{"compound": "TiTa2Al9", "space_group": "Fmmm, orthorhombic", "method": "r2SCAN", "density of states N(E) averaged over approximately E_F ± 0.4 eV [states/eV per atom]": 0.252}
{"compound": "Ba2ZrSnO6", "space_group": "Fm-3m, cubic", "method": "rigid-ion Morse (force field)", "Debye temperature (elastic) [K]": 515.6}
{"compound": "(100) polar orthorhombic zirconium oxide surface", "system": "13.3 Å slab", "observed": "ZrO2 (monoclinic, P21/c): mean surface energy 3.4 J/m² (surface enthalpy, anhydrous surface, averaged over facets, calorimetry on nanoparticles)", "method": "rigid-ion Morse (force field)", "remark": "doubtful: this method may have relaxed the cell to another structure than the given one", "γ_surf [J m-2]": 2.02}
{"compound": "zinc-blende GaSb", "space_group": "F-43m", "system": "(110) surface, 13.2 Å film", "observed": "electron affinity 4.06 eV (single crystal, (110) face, photoelectric threshold minus gap)", "method": "rSCAN", "E_vac − E_CBM [eV]": 4.16}
{"compound": "(100) SrCu2As2 surface", "space_group": "I4/mmm, tetragonal", "system": "8.3 Å slab", "method": "r2SCAN", "work function Φ [eV]": 3.48}
{"compound": "(100) PNbS4 surface", "space_group": "I-4, tetragonal", "system": "8.4 Å slab", "method": "PBE", "remark": "doubtful: it includes the strain energy of another functional's geometry", "γ_surf [J m-2]": 0.18}
{"compound": "Fe2RuPb", "space_group": "Fm-3m", "system": "(110) surface, 8.7 Å film", "method": "PBEsol", "density of states N(E) averaged over approximately E_F ± 0.2 eV [states/eV per atom]": 1.130, "spin polarization near the Fermi level [%]": -18.50, "maximum spin magnetic moment on a single atom [Bohr magnetons]": 2.594}
{"compound": "Zr3TiO8", "space_group": "I-42m, tetragonal", "method": "PBE0", "computed VBM–CBM gap [eV]": 5.86}
{"compound": "TaTiAl8", "space_group": "P2/m", "method": "PBE", "lattice constant a [Å]": 5.123, "b-axis lattice constant [Å]": 2.944, "unit-cell parameter c [Å]": 11.28}
{"compound": "InAl2GaO6", "space_group": "R3, rhombohedral", "method": "PBE", "V/N [Å^3/atom]": 10.0}
{"compound": "MgZn5O6", "space_group": "R3", "system": "neutral O vacancy (site 1 of 4), 24-atom cell, from the pure elements", "method": "PBE+D3", "remark": "doubtful: it includes the strain energy of another functional's geometry", "formation enthalpy [eV]": 4.25}
{"compound": "CsGaS2-mC16", "method": "SevenNet-l3i5 (machine-learned potential)", "formation energy per atom [eV/atom]": -1.07}
{"compound": "TiCrSb2", "space_group": "P-3m1", "system": "(11-20) surface, 4.0 Å film", "method": "PBEsol", "computed VBM–CBM gap [eV]": 0.00}
{"compound": "Zn6S4SeTe", "space_group": "P3m1, trigonal", "system": "neutral v_Zn (site 3 of 6), 36-atom supercell, elemental reference states", "method": "PET-OMAD-S (machine-learned potential)", "formation enthalpy [eV]": 2.96}
{"compound": "Pt4S4Te3Se", "system": "sheet", "method": "PBEsol", "remark": "doubtful", "E_vac − E_CBM [eV]": 5.22}
{"compound": "(001) ST12 germanium surface", "system": "H-terminated 8.9 Å slab", "method": "HSE06@PBE", "computed VBM–CBM gap [eV]": 1.80}
{"compound": "AlN", "space_group": "F-43m", "observed": "a = 4.37 Å (zincblende)", "method": "PBE", "lattice constant a [Å]": 4.401}
{"compound": "ScBiSb2Te6", "space_group": "Cm, monoclinic", "system": "sheet, layer count 3", "method": "PET-OMAD-S+D3(BJ) (machine-learned potential)", "cleavage energy E_cl [J m-2]": 0.75}
{"compound": "gallium orthophosphate (GaPO4)", "space_group": "I-4, tetragonal", "system": "(100) facet, 7.4 Å slab", "method": "PBEsol", "VBM depth below vacuum [eV]": 8.58}
{"compound": "(110) Nowotny–Juza lithium zinc nitride surface", "system": "5.2 Å slab", "method": "PBEsol", "γ_surf [J m-2]": 1.22}
{"compound": "Sn2GeSe6", "space_group": "P-31m, trigonal", "system": "sheet, number of layers: 1", "method": "HSE06@PBE", "E_vac − E_CBM [eV]": 5.21}
{"compound": "TiTaAlC", "space_group": "P-3m1", "system": "neutral C vacancy (next to 6 Ta), 32-atom cell", "method": "PBEsol", "average outward relaxation of the first-neighbor shell around the defect [Å]": -0.003, "largest displacement of a host atom [Å]": 0.030}
{"compound": "alpha-calcium", "method": "PW91", "density of states N(E) averaged over approximately E_F ± 0.4 eV [states/eV per atom]": 1.188}
{"compound": "AuCuSn2", "space_group": "Imm2, orthorhombic", "method": "PBE", "lattice constant a [Å]": 4.348, "b-axis lattice constant [Å]": 10.70, "unit-cell parameter c [Å]": 7.437, "crystallographic density D_x [g/cc]": 9.563, "mean NN distance [Å]": 2.690, "shortest interatomic distance [Å]": 2.518}